Simulation summary

When CdF$_3$Na in Cmcm is calculated with r²SCAN, the electronic permittivity is 2.24, the lowest optical vibration at Γ is 29 cm⁻¹ and the highest vibration at Γ, with the longitudinal shift is 453 cm⁻¹.
We ran PBEsol on GaKO$_4$Sn in C2/m (temperature: 300) and found that its lattice thermal conductivity in its best direction at 300 K by the Boltzmann equation in PBEsol is 6.33 W/(m K), its mean lattice thermal conductivity with one isotope of each element at 300 K by the Boltzmann equation in PBEsol is 4.86 W/(m K), its share of the heat-carrying phonons' scattering that is by four-phonon collisions at 300 K by the Boltzmann equation in PBEsol is 8 % and its free path beyond which half of the heat is carried at 300 K by the Boltzmann equation in PBEsol is 15.5 nm.
When KMg$_3$Pt$_2$ in P6/mmm is calculated with r2SCAN+rVV10, the share of sunlight that a flat surface absorbs is 34 % and the mean absorption of a small sphere in water from 400 to 700 nm is 34.5 μm² per μm³.
When La$_2$MgSi$_2$Te$_2$ in R3m is calculated with r²SCAN, the volume is 26.5 Å³/atom.
We ran r2SCAN+rVV10 on RbSn2IBr4 in I4/mcm and found that its volume is 34.5 Å³/atom.
When GeHfTe in P4/nmm is calculated with phonons alone in r2SCAN, at 300 K, the mean free path of electrons at 300 K is 17.8 nm.
When Sc3Si3H2 in Cmcm is calculated with PBEsol, the density is 3.44 g/cm³ and the states at Fermi level is 0.33 per eV per atom.
When zirconium monochloride (ZrCl) in P$\bar{3}$m1 is calculated with r2SCAN+rVV10, the mean absorption of a small sphere in water from 700 to 1350 nm is 5.3 μm² per μm³ and the mean absorption of a small sphere in water from 400 to 700 nm is 23.8 μm² per μm³.
When TiTaO4I in Pm (no spin) is calculated with r2SCAN+rVV10, the computed band gap is 0.49 eV.
When O$_8$SnTa$_2$Zn in P2 is calculated with r2SCAN, averaged at 300 K, the mean hole mass is 4.02 mₑ.
We ran HSE06 on GeSSrTe in Pmn2$_1$ and found that its computed band gap is 1.28 eV.
When BiCl$_2$F$_2$Rb in Cmcm is calculated with HSE06, the computed band gap is 5.00 eV.
We ran PBEsol with the coupling to phonons on Zr2Sb in I4/mmm and found that its Sommerfeld coefficient γ is 9.48 mJ/(mol K²).
When Al$_2$B$_2$Na$_2$O$_7$ in P2$_1$/c (temperature: 300) is calculated with Boltzmann equation in PET-MAD, on a structure that the potential relaxed and DFT didn't, the mean width of the phonons, as a share of their frequency, at 300 K by the Boltzmann equation in a learned potential is 8.7 %.
We ran r2SCAN, for the best-conducting or the mean polarisation on AlC$_2$SiTh in P3m1 (wavelength: 633, thickness: 10) and found that its energy of the lowest plasmon for the best-conducting or the mean polarisation is 17.36 eV.
When B$_2$Mg$_2$Pd in P$\bar{6}$m2 is calculated with linear response in r2SCAN, the electron-phonon coupling λ is 0.48.